Simulation summary

We ran LAK on r2SCAN geometries on a Ga atom (bonded to 4 O at 1.80 to 1.93 Å) in amorphous In-Ga-Zn oxide (In:Ga:Zn = 1:4:1) (defect-free, quenched sample 7) (remark: such values missed their lab check; a learned potential made the glass) and found that its quadrupole coupling C_Q of ⁷¹Ga is -30.0 MHz.
When a Ga atom (bonded to 5 O; 3.36 Å from the defect) at interstitial H (charge -1; as H on metal; nearest metals Ga at 1.8 Å, In at 2.1 Å, In at 2.3 Å, In at 3.0 Å and Ga at 3.3 Å) in amorphous ternary oxide containing indium and gallium in a mole ratio of 1 to 1 is calculated with HSE06 on r2SCAN geometries (remark: such values missed their lab check; a learned potential made the glass; usually not the lowest form at this charge), the quadrupole coupling C_Q of ⁷¹Ga is -15.3 MHz.
When a Ga atom (bonded to 4 O; 2.40 Å from the defect) at interstitial H (charge +1; as a hydroxyl; nearest metals Ga at 2.4 Å, Zn at 2.5 Å, Ga at 3.0 Å, Ga at 3.1 Å and Ga at 3.2 Å) in amorphous ternary oxide containing gallium and zinc in a mole ratio of 5 to 1 is calculated with r²SCAN (remark: such values missed their lab check; a learned potential made the glass), the quadrupole coupling C_Q of ⁷¹Ga is 12.4 MHz and the field-gradient asymmetry η is 0.62.
When a Ga atom (bonded to 4 O; 3.74 Å from the defect) at an O vacancy holding two H (charge +2; as one H on metal and a hydroxyl; the missing O was bonded to 3 Ga; nearest metals Ga at 1.9 Å, Ga at 1.9 Å, Ga at 3.1 Å, Ga at 3.8 Å and Ga at 3.9 Å) in amorphous ternary oxide containing indium and gallium in a mole ratio of 1 to 5 is calculated with LAK on r2SCAN geometries (remark: such values missed their lab check; a learned potential made the glass), the quadrupole coupling C_Q of ⁷¹Ga is 32.1 MHz.